Computed values

When an In atom (bonded to 5 O at 2.08 to 2.18 Å; 2.5 Å from the defect's centre; 1.3 Å into the amorphous In2O3 from the interface) at an O vacancy with 2 N in place of 2 O beside it (charge +6; 1.3 Å into the amorphous In2O3 from the interface) in a stack of HfO2 on In2O3 (both amorphous) is calculated with HSE06 ΔSCF (remark: atoms' shifts narrowly missed their lab check; one small model of the interface; includes a wider rearrangement of the stack; an unsure alignment; atoms move off their sites), the change in the same atom's In 3d binding energy on introducing the defect is 0.57 eV.
When an In atom (bonded to 6 O at 2.07 to 2.40 Å; 3.5 Å from the defect's centre; 2.0 Å into the amorphous InGaZnO4 from the interface) at a Ga vacancy with added H (charge +1; spin moment 1 μB; 2.8 Å into the amorphous InGaZnO4 from the interface) in a stack of SiO2 on InGaZnO4 (both amorphous) is calculated with HSE06 ΔSCF (remark: atoms' shifts narrowly missed their lab check; one small model of the interface; the mean of any spin-split line; includes a wider rearrangement of the stack), the ΔBE(In 3d) vs. the interior mean of defect-free amorphous InGaZnO4 is 0.56 eV.
We ran r2SCAN ΔSCF on an In atom (with a share of the trapped electrons; neighbours O at 2.15, 2.19, 2.25, 2.29 and 2.37 Å; nearest metal Zn at 2.88 Å; 2.88 Å from the defect) at interstitial H (charge -1; as a hydroxyl; nearest metals Zn at 2.5 Å, In at 2.7 Å, In at 2.9 Å, In at 2.9 Å and In at 3.1 Å) in amorphous In-Zn mixed oxide with a molar In-to-Zn ratio of 5:1 (remark: not checked against measurements; a learned potential made the glass; it may ionize in a larger cell; metals trap two of the electrons, and in HSE06 such forms are almost never as stable as charge +1; includes a lasting rearrangement of the glass; without the cell's charged background, about 0.2 eV higher per unit of positive charge) and found that its EB(In 3d) − ⟨EB(In 3d, defect-free film)⟩ is -0.63 eV.
When an In atom (neighbours O at 2.07, 2.10, 2.11, 2.11 and 2.26 Å; nearest metal Ga at 2.91 Å; 2.33 Å from the defect) at an O vacancy (charge +2; the missing O was bonded to 4 In; nearest metals In at 2.3 Å, In at 2.5 Å, In at 2.6 Å, In at 2.9 Å and In at 3.2 Å) in a-InGaZnO (In:Ga:Zn = 3:2:1) is calculated with r2SCAN ΔSCF (remark: not checked against measurements; a learned potential made the glass; without the cell's charged background, about 0.2 eV higher per unit of positive charge), the EB(In 3d) − ⟨EB(In 3d, defect-free film)⟩ is 0.50 eV.
When an In atom (bonded to 4 O at 2.02 to 2.15 Å; 2.9 Å from the defect's centre; 2.5 Å into the amorphous InGa3Zn2O8 from the interface) at an O vacancy with added N (charge +4; spin moment 1 μB; at the interface) in a stack of HfO2 on InGa3Zn2O8 (both amorphous) is calculated with r2SCAN ΔSCF on HSE06 geometries (remark: atoms' shifts narrowly missed their lab check; one small model of the interface; the mean of any spin-split line; includes a wider rearrangement of the stack; atoms move off their sites), the ΔBE(In 3d) vs. the interior mean of defect-free amorphous InGa3Zn2O8 is 0.70 eV.
When a random atom in amorphous InGaZnO4 (cooled at 3 K/ps) (defect-free) is calculated with LAK ΔSCF on r2SCAN geometries (remark: not checked against measurements; a learned potential made the glass), the mean In 3d core-level binding-energy shift over 16 sites (relative to the In mean in the defect-free film) is -0.08 eV, the XPS binding-energy shift of In 3d from the indium average in the defect-free film (lowest value among 16 sites) is -0.64 eV, the maximum ΔEB(In 3d) over 16 sites, referenced to the mean for In in the defect-free film is 0.37 eV, the 1-sigma scatter of the indium 3d core-electron binding energy shift (ΔCEBE) across 16 sites is 0.28 eV, the In 3d BE shift vs. the defect-free film's In mean (average of the 8 sites with 5 O as bonded neighbors) is 0.06 eV and the In 3d BE shift vs. the defect-free film's In mean (average of the 8 sites with 6 O as bonded neighbors) is -0.21 eV.
We ran HSE06 ΔSCF on r2SCAN geometries on an In atom (with a share of the trapped electrons; neighbours O at 2.23, 2.34, 2.36 and 2.60 Å; nearest metal In at 3.09 Å; 1.5 Å from the defect) at an O vacancy with one H 4.4 Å away (charge -1; as H on metal; the missing O was bonded to 3 In; the metals nearest to the vacant site are In at 1.5 Å, In at 2.2 Å, Ga at 2.5 Å, In at 2.7 Å and In at 3.5 Å) in amorphous In-Ga-Zn oxide (In:Ga:Zn = 3:1:2) (remark: not checked against measurements; a learned potential made the glass; it may ionize in a larger cell; metals trap two of the electrons, and in HSE06 such forms are almost never as stable as charge +1; includes a lasting rearrangement of the glass; without the cell's charged background, about 0.2 eV higher per unit of positive charge) and found that its EB(In 3d) − ⟨EB(In 3d, defect-free film)⟩ is -0.43 eV.
We ran HSE06 ΔSCF on r2SCAN geometries on an In atom (with a share of the trapped electrons; neighbours O at 2.09, 2.16, 2.33 and 2.50 Å; nearest metal In at 2.88 Å; 5.89 Å from the defect) at interstitial H (charge -1; as a hydroxyl; nearest metals In at 2.4 Å, In at 2.7 Å, In at 2.8 Å, Ga at 2.9 Å and In at 3.4 Å) in a-InGaZnO (In:Ga:Zn = 10:1:1) (remark: not checked against measurements; a learned potential made the glass; the structure isn't a minimum in HSE06; it may ionize in a larger cell; metals trap two of the electrons, and in HSE06 such forms are almost never as stable as charge +1; includes a lasting rearrangement of the glass; without the cell's charged background, about 0.2 eV higher per unit of positive charge) and found that its EB(In 3d) − ⟨EB(In 3d, defect-free film)⟩ is -0.54 eV.